Computed values

MS-B86bl gives Cu2NiRh (11-20) (R-3m) (7.7 Å film) (remark: doubtful: it includes the strain energy of another functional's geometry) a surface formation energy of 1.98 J/m2.
MS0 gives VHfGe (001) (P4/nmm) (7.2 Å film) (remark: doubtful: it includes the strain energy of another functional's geometry) a surface formation energy of 2.37 J/m2.
vdW-DF predicts that Ti4SiC2Sb (11-20) (P-6m2) (7.8 Å film) (remark: doubtful: it includes the strain energy of another functional's geometry) has a surface formation energy of 1.73 J/m2.
r²SCAN predicts that Sc5NO5 (100) (C2/m) (4.7 Å film) has a surface formation energy of 2.71 J/m2.
PET-OMat-S (machine-learned potential) gives FeSeS (001) (P2_13) (5.5 Å film) a surface formation energy of 0.86 J/m2.
r²SCAN predicts that GaIrFe (10-10) (P-62m) (16.4 Å film) has a surface formation energy of 1.99 J/m2.
MACE-MPA-0 (machine-learned potential) predicts that VCs3O2S2 (100) (Imm2) (16.3 Å film) (remark: doubtful: the cells may differ in a second way, such as a distortion that only some of them made, so their differences needn't come from the stated change) has a surface formation energy of 0.10 J/m2.
PBEsol predicts that the (100) surface of NaAuO2 (Cmcm) (5.4 Å film) has a surface formation energy of 0.25 J/m2.
PET-OMat-S (machine-learned potential) predicts that CuPt2 (0001) (P6_3/mmc) (19.7 Å film) has a surface formation energy of 0.97 J/m2.
PET-OMat-S (machine-learned potential) gives AlPt4Sc2Si (010) (Amm2) (3.5 Å film) a surface formation energy of 1.54 J/m2.
HSE06 predicts that AlInCu2Te4 (100) (I-4) (12.2 Å film) has a surface formation energy of 0.58 J/m2.
r²SCAN predicts that the (010) surface of Ag2CdSiS3Te (Cm) (3.9 Å film) has a surface formation energy of 0.39 J/m2.
r2SCAN+rVV10+SOC gives the (010) surface of NaLiZnSe2 (C2/m) (6.1 Å film) (remark: doubtful: it includes the strain energy of another functional's geometry) a surface formation energy of 0.63 J/m2.
SevenNet-0 (machine-learned potential) predicts that the (010) surface of SrPtCuAl5 (Imm2) (7.3 Å film) has a surface formation energy of 0.87 J/m2.
r²SCAN predicts that AuCs2H5 (100) (I4mm) (6.2 Å film) has a surface formation energy of 0.15 J/m2.
PBEsol gives the (100) surface of Ti2Pd2Ag (P4/mbm) (14.8 Å film) a surface formation energy of 2.04 J/m2.
r²SCAN gives PdCsBr3 (010) (C2/m) (16.1 Å film) a surface formation energy of 0.06 J/m2.
PBEsol predicts that Ti5MgN6 (010) (C2/m) (8.9 Å film) has a surface formation energy of 3.37 J/m2.
TM predicts that the (100) surface of Li5CuO4 (C2/m) (4.5 Å film) (remark: doubtful: it includes the strain energy of another functional's geometry) has a surface formation energy of 1.74 J/m2.
r2SCAN+D3(BJ) gives CuAg4 (101) (P4/nmm) (11.3 Å film) a surface formation energy of 1.48 J/m2.
HSE06 gives the (11-20) surface of YbAl2Si2 (P-3m1) (12.4 Å film) (remark: doubtful: it includes the strain energy of another functional's geometry) a surface formation energy of 1.02 J/m2.
r²SCAN gives IrB (010) (Pnma) (5.7 Å film) (remark: doubtful: it includes the strain energy of another functional's geometry) a surface formation energy of 2.17 J/m2.
r²SCAN gives PdSe (11-20) (R3m) (10.6 Å film) a surface formation energy of 0.47 J/m2.
r2SCAN+SOC gives Rh8ZrSb2 (001) (Immm) (6.1 Å film) (remark: doubtful: it includes the strain energy of another functional's geometry) a surface formation energy of 1.77 J/m2.
HSEsol predicts that SnZnSc (010) (Pnma) (8.6 Å film) (remark: doubtful: it includes the strain energy of another functional's geometry) has a surface formation energy of 1.21 J/m2.
PBEsol gives Ga9Ag2Mg3 (010) (C2/m) (9.6 Å film) a surface formation energy of 0.97 J/m2.
r²SCAN predicts that PdCo4 (10-11) (R-3m) (6.6 Å film) has a surface formation energy of 2.17 J/m2.
SevenNet-0 (machine-learned potential) predicts that Sn2Au3Sb2 (110) (C2/m) (4.0 Å film) has a surface formation energy of 0.23 J/m2.
r²SCAN predicts that zircon-type CeSiO4 (110) (4.9 Å film) has a surface formation energy of 1.05 J/m2.
HSE06 gives Co3NbTi2 (001) (Imma) (11.7 Å film) (remark: doubtful: it includes the strain energy of another functional's geometry) a surface formation energy of 2.71 J/m2.
LDA predicts that Au2IrMg3 (101) (P4/mmm) (15.0 Å film) (remark: doubtful: it includes the strain energy of another functional's geometry) has a surface formation energy of 1.65 J/m2.
PET-OMAD-S (machine-learned potential) gives AlGa4Sb5 (100) (I-4m2) (6.5 Å film) a surface formation energy of 0.54 J/m2.